Calculated properties

compound & system & theory & remark & log₁₀ of the desorption rate coefficient in s⁻¹ at 200 °C & log₁₀ of the desorption rate coefficient in s⁻¹ at 300 °C & log₁₀ of the desorption rate coefficient in s⁻¹ at 400 °C \\
\hline
AlH$_2$I on Al-terminated γ-TiAl(110) & - & detailed balance with unit sticking on rev-vdW-DF2 & this method missed its lab check on binding energies; a bond is so stretched that an adsorbate may be little more than its pieces & -5.8 & -1.8 & 1.0 \\
Ru(CH2CHCHCH2)(PhEt) adsorbed on Ru(0001) & PhEt: ethylbenzene & detailed balance with unit sticking on optB88-vdW//rev-vdW-DF2 & the same calculation in rev-vdW-DF2 missed its lab check on binding energies & -16.7 & -10.6 & -6.3 \\
AlH(CH3)Cl adsorbed on Al-terminated θ-CuAl2(001) & - & detailed balance with unit sticking on rev-vdW-DF2 & this method missed its lab check on binding energies & -0.3 & 2.7 & 4.8 \\
adsorbed Al(C$_2$H$_5$)$_2$F on Al/Rh-terminated RhAl(110) & - & detailed balance with unit sticking on r2SCAN+rVV10//rev-vdW-DF2 & the same calculation in rev-vdW-DF2 missed its lab check on binding energies & -3.9 & 0.1 & 2.8 \\
cyclo[C(CCH$_2$)CHCHCHCH] adsorbate on Ni-terminated Ni$_2$Si(100) in the δ phase (setting with b < a < c) & - & detailed balance with unit sticking on optB88-vdW//rev-vdW-DF2 & the same calculation in rev-vdW-DF2 missed its lab check on binding energies & -10.2 & -5.1 & -1.6 \\
MoF$_5$* on Si-terminated t-MoSi$_2$(112) & - & detailed balance with unit sticking on rev-vdW-DF2 & this method missed its lab check on binding energies & -10.3 & -5.3 & -1.9 \\
CoCl$_2$/Co(0001) & - & detailed balance with unit sticking on r2SCAN+rVV10//rev-vdW-DF2 & the same calculation in rev-vdW-DF2 missed its lab check on binding energies & -15.4 & -9.8 & -5.9 \\
I(ads) as an atomic adsorbate on Si-terminated NbSi$_2$(10-12) & - & detailed balance with unit sticking on r2SCAN+rVV10//rev-vdW-DF2 & the same calculation in rev-vdW-DF2 missed its lab check on binding energies & -16.3 & -11.0 & -7.3 \\